Calculated properties

single sulfur solute atom on a substitutional site 2.2 Å below the (111) surface of iridium by rev-vdW-DF2 -> Δz of S from the topmost clean-surface atoms (positive outward) -1.47 Å, S displacement from the ideal lattice site 0.71 Å, shortest d(S–Ir) 2.29 Å, net charge on sulfur (Bader partitioning) -0.04 e, maximal displacement magnitude among host atoms 0.13 Å
S in place of one Nb atom 1.2 Å below the Si-terminated NbSi2(10-12) surface, S relaxes off the site by rev-vdW-DF2 (remark: metastable, as the impurity lies lower away from the site) -> Δz of S from the topmost clean-surface atoms (positive outward) 0.13 Å, S displacement from the ideal lattice site 1.85 Å, shortest d(S–Si) 2.20 Å, shortest d(S–Nb) 2.63 Å, net charge on sulfur (Bader partitioning) -0.95 e, maximal displacement magnitude among host atoms 1.15 Å
S in place of one Co atom 0.9 Å below the Co/Si-terminated CoSi(100) surface, S relaxes off the site by rev-vdW-DF2 (remark: metastable, as the impurity lies lower away from the site) -> Δz of S from the topmost clean-surface atoms (positive outward) 1.03 Å, S displacement from the ideal lattice site 1.98 Å, shortest d(S–Si) 2.16 Å, shortest d(S–Co) 2.41 Å, net charge on sulfur (Bader partitioning) -0.83 e, maximal displacement magnitude among host atoms 0.27 Å
single sulfur solute atom on a substitutional site 3.7 Å below the (100) surface of rhodium by rev-vdW-DF2 -> Δz of S from the topmost clean-surface atoms (positive outward) -3.64 Å, S displacement from the ideal lattice site 0.53 Å, shortest d(S–Rh) 2.34 Å, net charge on sulfur (Bader partitioning) -0.27 e, maximal displacement magnitude among host atoms 0.07 Å